- Cu3SbS4 (space group Pmn21): HSE06 hybrid DFT density of states N(E) averaged over approximately EF ± 0.4 eV 0.006 states/eV per atom
- CaGa2As2 (space group P63/mmc), In_Ga defect, 1 out of 28: AM05 computed electronic gap between occupied and empty levels 0.000 eV
- Sc2S (space group P63mc), neutral V_Sc defect (site 1 of 2), 24-atom supercell, Sc-rich conditions: DFT-LDA (remark: doubtful: it includes the strain energy of another functional's geometry) formation energy E_f 2.30 eV
- BiPS (space group P1): r2SCAN+D3(BJ) (remark: doubtful: the cells may differ in a second way, such as a distortion that only some of them made, so their differences needn't come from the stated change) computed bandgap energy 0.72 eV
- Ti2SiAs3 (space group P-4m2), Hf_Ti defect, 1 out of 8: r2SCAN meta-GGA density of states N(E) averaged over approximately EF ± 0.4 eV 0.311 states/eV per atom
- Hf5Si3 (space group P63/mcm), Sc_Hf defect (15-fold site), 10% Sc substitution: r2SCAN+SOC density of states N(E) averaged over approximately EF ± 0.4 eV 0.461 states/eV per atom
- PdIrTe3(010) slab (space group Cmc21), d_slab = 10.4 Å: DFT-LDA vacuum work function 5.01 eV
- Ag2RuBr6, neutral V_Ru defect in a sheet, supercell of 36 atoms: r2SCAN meta-GGA maximum spin magnetic moment on a single atom 1.183 μ_B
- LaNiAl4Ge2 (space group R-3m), (10-10) surface, 3.6 Å film: r2SCAN meta-GGA computed bandgap energy 0.00 eV
- FePt4Pd4 (space group I4/mmm), neutral C_i defect, 27-atom supercell, referenced to the pure elements: r2SCAN meta-GGA (remark: doubtful: it includes the strain energy of another functional's geometry) formation energy E_f 1.93 eV
- Pt2Co2SiGe (space group P4mm), Ga_Si defect, 1 out of 4: mBEEF (remark: doubtful: it includes the strain energy of another functional's geometry) ΔE_sub 0.20 eV
- ordered Mg0.5Zn0.5Ag (space group Fm-3m), Au_Mg defect, 1 out of 8: SOGGA (remark: doubtful: it includes the strain energy of another functional's geometry) ΔE_sub 0.65 eV
- orthorhombic LaYO3 (space group Pnma), Sr substituting for Y, 1 in 8: DFT (PBEsol) total spin magnetic moment of the cell 0.969 μ_B, maximum spin magnetic moment on a single atom 0.080 μ_B
- NiAs-type CoSb(11-20) slab, d_slab = 7.6 Å: r2SCAN meta-GGA vacuum work function 4.85 eV
- RbInP (space group C2/m), neutral F_i defect, 36-atom supercell, referenced to the pure elements: r2SCAN meta-GGA formation energy E_f -3.56 eV
- BeZnSi2P4 (space group I-4), Cu_Zn defect, 1 out of 4: r2SCAN meta-GGA ΔE_sub 1.11 eV
- ordered In0.75Al0.25P (space group R-3m): rVV10 (remark: doubtful: it includes the strain energy of another functional's geometry) heat of formation -0.02 eV per atom
- Sc5GaN6 (space group C2/m): DFT (PBEsol) polycrystalline transverse sound velocity 5.476 km/s, Debye temperature from elastic wave velocities 814.2 K
- YSi3 (space group I4/mmm), Ti_Y defect (17-fold site), 1 out of 8: r2SCAN meta-GGA density of states N(E) averaged over approximately EF ± 0.4 eV 0.384 states/eV per atom
- Pt5Ge(110) slab (space group C2/m), d_slab = 8.9 Å: DFT (PBEsol) density of states N(E) averaged over approximately EF ± 0.2 eV 0.967 states/eV per atom
- Ti3Br5Cl (space group Cm): PET-OMat-S+D3(BJ) (machine-learned potential) heat of formation -1.46 eV per atom
- CdHg3Se2S2 (space group Cmm2): PET-MAD-S 1.6 (machine-learned potential) Voigt–Reuss–Hill shear modulus 13.37 GPa, E_VRH 36.86 GPa, highest zone-center phonon frequency of the computed cell 253.9 cm⁻¹, alloy formation enthalpy from the P-43m parent compounds CdHg3Se4 and CdHg3S4 5.208 meV atom⁻¹, Poisson's ratio νH in the Hill approximation 0.379, longitudinal wave velocity of the polycrystalline aggregate 3.123 km/s
- ordered ZrSe1.5Te0.5 (space group Cc), two-dimensional structure, 2-layer slab: DFT-LDA CBM depth below vacuum 5.34 eV
- La2Ir4GaSi3 (space group C222), Ca substituting for La, 1 in 6: rev-vdW-DF2 (remark: doubtful: it includes the strain energy of another functional's geometry) ΔE_sub 0.65 eV
- Rb2OsCl4Br2(101) slab (space group I4/mmm), d_slab = 11.6 Å: DFT-LDA density of states N(E) averaged over approximately EF ± 0.2 eV 0.678 states/eV per atom, spin polarization around the Fermi energy -98.26 %, maximum spin magnetic moment on a single atom 1.406 μ_B
- Hf2RuZn(110) slab (space group P4/mmm), d_slab = 9.1 Å: r2SCAN meta-GGA mean nearest-neighbor separation 2.732 Å, film thickness (nucleus to nucleus) 6.948 Å, minimum interatomic distance 2.638 Å
- BiNiF6 (space group R-3), As_Bi defect, 1 out of 4: r2SCAN+rVV10 (remark: doubtful: the run may have ended in a false, metastable or unconverged electronic or spin state) density of states N(E) averaged over approximately EF ± 0.4 eV 0.241 states/eV per atom, spin polarization around the Fermi energy -8.86 %, total spin magnetic moment of the cell 6.778 μ_B, maximum spin magnetic moment on a single atom 1.762 μ_B
- LiSrBi (space group P4/nmm): MVS (remark: doubtful) electron band mass 0.53 m_0
- Sr2PdAg (space group Fm-3m), (110) surface, 10.6 Å film: r2SCAN meta-GGA vacuum work function 2.42 eV
- V4W3(001) slab (space group I4/mmm), d_slab = 10.6 Å: PET-OMAD-S (machine-learned potential) E_surf 3.81 J/m^2
- MnNiSe2 (space group P-3m1), neutral Ar_i defect, 36-atom supercell, referenced to the pure elements: r2SCAN+rVV10 (remark: doubtful: it includes the strain energy of another functional's geometry) formation energy E_f 1.11 eV
- Au2CuIn (space group I4/mmm), (100) surface, 4.2 Å film: BEEF-vdW (remark: doubtful) vacuum work function 4.47 eV